We ran PBEsol on fresnoite (Ba₂TiSi₂O₈) and found that its max. clamped-film piezoelectric constant e31,f is 2.06 C m⁻².